With r2SCAN+rVV10, we obtain for CdIn4I6 [P4/mnc] an electrons per atom (filled shells, Cd 4d) of 10, a band centre from the valence band top (filled shells, Cd 4d) of -8.47 eV, an electrons per atom (filled shells, In 5s) of 1.9, a band centre from the valence band top (filled shells, In 5s) of -2.97 eV, an electrons per atom (filled shells, In 5p) of 1.1 and an electrons per atom (filled shells, I 5p) of 5.3.
Calculations on I6 In1 K2 Pr1 [R3] with r2SCAN+rVV10 yield an electrons per atom (filled shells, I 5p) of 5.4 and a band centre from the valence band top (filled shells, I 5p) of -1.89 eV.
Calculations on Mn4Rh8Ga3Ge [R-3m] with r²SCAN yield an electrons per atom (filled shells, Ga 4p) of 2.3, a band centre from the Fermi level (filled shells, Ga 4p) of -3.74 eV, an electrons per atom (filled shells, Ge 4s) of 1.4, a band centre from the Fermi level (filled shells, Ge 4s) of -9.80 eV, an electrons per atom (filled shells, Ge 4p) of 2.8 and a band centre from the Fermi level (filled shells, Ge 4p) of -4.55 eV.
Calculations on ZrNb2As [Cmcm] with r²SCAN yield an electrons per atom (filled shells, Zr 4d) of 3.0, a band centre from the Fermi level (filled shells, Zr 4d) of -1.74 eV, an electrons per atom (filled shells, Nb 4d) of 4.3, a band centre from the Fermi level (filled shells, Nb 4d) of -1.95 eV, an electrons per atom (filled shells, As 4s) of 1.4 and a band centre from the Fermi level (filled shells, As 4s) of -12.24 eV.
With r²SCAN, we obtain for Gd2 N4 U1 [Pbam] an electrons per atom (filled shells, U 5f) of 2.6, a band centre from the valence band top (filled shells, U 5f) of -1.52 eV, an electrons per atom (filled shells, N 2p) of 3.8 and a band centre from the valence band top (filled shells, N 2p) of -2.17 eV.
With r²SCAN, we obtain for Sb3 Si1 Zr5 [P63/mcm] an electrons per atom (filled shells, Sb 5p) of 3.5 and a band centre from the Fermi level (filled shells, Sb 5p) of -4.00 eV.
Calculations on Pb2Bi2Se5 [P-3m1] with r2SCAN+rVV10 yield an electrons per atom (filled shells, Se 4p) of 4.5 and a band centre from the valence band top (filled shells, Se 4p) of -2.39 eV.
Calculations on Ga2 In1 La4 [R-3m] with r²SCAN yield an electrons per atom (filled shells, In 5p) of 1.8, a band centre from the Fermi level (filled shells, In 5p) of -1.63 eV, an electrons per atom (filled shells, Ga 4s) of 1.2, a band centre from the Fermi level (filled shells, Ga 4s) of -5.81 eV, an electrons per atom (filled shells, Ga 4p) of 2.1 and a band centre from the Fermi level (filled shells, Ga 4p) of -1.31 eV.
Calculations on CuMnSe4 [P21/c] with r²SCAN yield an electrons per atom (filled shells, Cu 3d) of 9.7, a band centre from the Fermi level (filled shells, Cu 3d) of -2.44 eV, an electrons per atom (filled shells, Mn 3d) of 5.3, a band centre from the Fermi level (filled shells, Mn 3d) of -3.46 eV, an electrons per atom (filled shells, Se 4p) of 4.5 and a band centre from the Fermi level (filled shells, Se 4p) of -3.83 eV.
Calculations on Al3 Hf3 Zn2 [Cmcm] with r²SCAN yield an electrons per atom (filled shells, Hf 5d) of 3.3, a band centre from the Fermi level (filled shells, Hf 5d) of -1.80 eV, an electrons per atom (filled shells, Zn 3d) of 9.9, a band centre from the Fermi level (filled shells, Zn 3d) of -7.66 eV, an electrons per atom (filled shells, Al 3p) of 2.7 and a band centre from the Fermi level (filled shells, Al 3p) of -2.92 eV.
With r²SCAN, we obtain for Na1 Pd3 Sn2 [P6mm] an electrons per atom (filled shells, Pd 4d) of 9.4, a band centre from the Fermi level (filled shells, Pd 4d) of -3.13 eV, an electrons per atom (filled shells, Sn 5s) of 1.4, a band centre from the Fermi level (filled shells, Sn 5s) of -7.98 eV, an electrons per atom (filled shells, Sn 5p) of 2.7 and a band centre from the Fermi level (filled shells, Sn 5p) of -3.30 eV.
Calculations on As2 Cs1 H2 O8 Sc1 [P-1] with r²SCAN yield an electrons per atom (filled shells, Cs 5p) of 6.0, a band centre from the valence band top (filled shells, Cs 5p) of -5.80 eV, an electrons per atom (filled shells, Sc 3d) of 1.1, a band centre from the valence band top (filled shells, Sc 3d) of -2.58 eV, an electrons per atom (filled shells, H 1s) of 0.3 and a band centre from the valence band top (filled shells, H 1s) of -6.56 eV.